{"formula": "orthorhombic LiNO2", "sg": "Amm2", "xc": "HSEsol", "calculated band gap [eV]": 2.76}
{"formula": "BaMg2P2", "sg": "I4/mmm", "xc": "HSE06 hybrid DFT", "calculated band gap [eV]": 1.32}
{"formula": "trigonal CaAg2Se2", "sg": "P-3m1", "case": "on the lattice of SrAg2Se2", "xc": "AK13", "calculated band gap [eV]": 1.81}
{"formula": "tetragonal MgLaIrGe2", "sg": "I-4m2", "xc": "HSE06 hybrid DFT", "calculated band gap [eV]": 0.00}